* β-arsenic telluride: r²SCAN+rVV10 net spin moment 0.00 μ_B/atom
* orthorhombic BaTb₂MgO₅ (No. 62): r2SCAN (remark: 4f moments left out) net spin moment 0.00 μ_B/atom